MoSSe in Pm, 2D sheet, 1 layer
functional: LDA
remark: doubtful
electron effective mass m*: 0.60 m0

W2AlCuO8 in C2/c
functional: PBE
electron effective mass m*: 1.64 m0

Ba4ZrTiSn2O12 in I4/mmm
functional: SCAN
electron effective mass m*: 0.32 m0

SnZn2SiO6 in Cm
functional: PBE+rVV10L
electron effective mass m*: 0.28 m0

AlScYN3 in C2/m
functional: LDA
remark: doubtful: the gap is so narrow that the bands may be inverted
electron effective mass m*: 0.27 m0

Cd3ZnTeSe3 in R3m
functional: LDA
electron effective mass m*: 0.05 m0

BiSbS3 in Cm
functional: rev-vdW-DF2
electron effective mass m*: 0.22 m0

Ge2SSe in Pmc21
functional: PBEsol
electron effective mass m*: 0.23 m0

HgPbTe2 in R3m
functional: r2SCAN+D3(BJ)
electron effective mass m*: 0.28 m0

ZrNBr in Pmmn, sheet, 2 layers
functional: PBE+D3(BJ)
electron effective mass m*: 0.32 m0

Nb2Ta2Sr3Ba2O15 in P3m1
functional: r2SCAN
electron effective mass m*: 0.82 m0

AlB2P3 in I-4m2
functional: r2SCAN+rVV10
remark: doubtful
electron effective mass m*: 0.34 m0

TiSiO4 in Pmn21
functional: PBE
electron effective mass m*: 1.20 m0

Na3BSe2S in Cc
functional: LDA+SOC
electron effective mass m*: 1.23 m0

GaAl5In2As8 in Imm2
functional: vdW-DF-C09
electron effective mass m*: 0.10 m0

TiMg2GeO6 in R3
functional: r2SCAN
electron effective mass m*: 1.59 m0